DFT-r2SCAN run on amorphous ZrO₂/crystalline ZrC interface (remark: a learned potential made the glass; this method failed its lab check) finished: effective work function = 4.650 eV
r2SCAN with hybrid band edges run on amorphous AlNdO3 on GaN (remark: a learned potential made the glass; this method failed a lab check: barrier for electrons; 4f levels left out) finished: electron barrier = 2.082 eV
r2SCAN+rVV10 run on Cmcm LaRh(010) on Pnma TiB(210) finished: work of separation = 2.26 J/m², shortest distance across = 2.20 Å, contact potential = -1.57 eV
r2SCAN+rVV10 with HSE06 band edges run on Pm-3m Ti3AlC(111) on I-42d SiO2(101) (remark: this method failed a lab check: a barrier's change between two metals on one substrate) finished: electron barrier = 2.66 eV, hole barrier = 5.17 eV